Sr3MnN3 (P63/m) was studied in r2SCAN, where its average volume per atom equals 19 Å3/atom. MnLi2N2 (I-4, #82) was studied in r²SCAN+rVV10, where its average volume per atom equals 11 Å3/atom.